Computed values

## non-crystalline InGaZnO4, Zn atom (neighbours O at 1.92, 1.99, 2.25 and 2.37 Å; H at 1.72 Å; nearest metal Ga at 3.03 Å; 1.72 Å from the defect) at an O vacancy holding one H (charge +1; as H on metal; the missing O was bonded to 3 In and 1 Zn; nearest metals Zn at 2.1 Å, In at 2.1 Å, In at 2.6 Å, In at 2.8 Å and Ga at 3.0 Å)
r²SCAN results
remark: not checked against measurements; a learned potential made the glass; the structure isn't a minimum in HSE06; without the cell's charged background, about 0.2 eV higher per unit of positive charge; with the core hole its sign may differ
initial-state Zn 1s binding-energy shift (relative to its element's mean in the defect-free film): 0.60 eV
initial-state Zn 1s binding-energy shift (relative to the same atom without the defect): 0.62 eV